DFT results

## amorphous Si3N4 with 4.3 NH2 and 4.3 NH per nm², reaction N-H* + MoCl5 → N-MoCl4* + HCl at a full inhibitor layer of acetylacetone (enol) (bound by Hacac + NH2* → C5H7O2* + NH3; 3.4 per nm²), 1.16 nm² cell
HSE06-D3(BJ)//r²SCAN+rVV10 results
remark: not checked against measurements; from a constrained structure, not a true saddle; its edge-sharing tetrahedra may be unusually reactive; one patch of a glass that a learned potential made; the slab has a lower form
E_TS relative to the separated reactants: 4.93 eV
E_a from the adsorbed state: 6.38 eV
E_TS(inhibited) − E_TS(uninhibited), each at its best site: 6.19 eV

## atomic O adsorbed on Rh(111) precovered with 1.3 (Cp) per nm², 1.57 nm² cell
RPBE//rev-vdW-DF2 results
remark: the same calculation in rev-vdW-DF2 missed its lab check on clean surfaces; the clean surface's cell may differ in width
shift in adsorption energy vs. the clean surface (positive if weaker): 0.04 eV

## bulk orthorhombic Pca2_1 Hf0.5Zr0.5O2, ordered alloy, at +2% biaxial strain in its (001) plane
PBEsol on r²SCAN+rVV10 geometries results
remark: not checked against measurements
optical permittivity normal to (001): 5.21

## polar orthorhombic (Pca21) Hf0.5Zr0.5O2 with Al on 6.25% of the cation sites and compensating vacancies on 1.56% of the O sites, (001) film at +1% biaxial strain, one quasi-random Hf15Zr15Al2O63 cell, single domain, axis 1 the long one and 3 along the polarization as counted from fluorite
LDA results
remark: not checked against measurements
C11: 310 GPa
C22: 382 GPa
C33: 378 GPa
C23: 128 GPa
C13: 100 GPa
C12: 117 GPa